| formula | system | theory | remark | core-level Hf 4f7/2 binding-energy shift (relative to the substrate's own line) [eV] |
|---|---|---|---|---|
| hydroxyl-covered monoclinic HfO2(-111) with OH densities of 2.3 nm⁻² (terminal) and 2.3 nm⁻² (bridging) | surface Hf atom (bonded to 6 O, and to Br of the adsorbate; 1.9 Å below the adsorbate-free surface's top heavy atom) beside intact adsorbed Br2, surface concentration Γ = 0.76 nm⁻² | PBEsol ΔSCF on r²SCAN+rVV10 geometries | its lab check passed, but had no case like this; less sure for a transition metal in a compound | 0.14 |